gallium nitride, F interstitial next to a Ga vacancy, charge -1, spin 1/2, about C1 symmetry, nucleus: Ga with 4 N at 1.92 to 1.96 Å, 1.92 Å from the atom with the most spin / DD-PBE0 on HSE06 geometries / nuclear quadrupole coupling constant (NQCC) of gallium-69 12.1 MHz / spin-up minus spin-down electron count in the atom's Voronoi cell -0.005 electrons